compound	space group	case	method	remark	relaxed work of separation (both faces together, in the 1×1 cell) [J/m²]
LiTaO3	R3c	cleavage on the (10-11) plane, LiNbO3-type structure, a corrugated cut whose sides interlock by 0.60 Å, with O outermost on both sides	r²SCAN+rVV10 on r²SCAN geometries	not checked against measurements; may depend on the slab's thickness; the slab may have begun to change phase, so it may depend on the thickness	3.54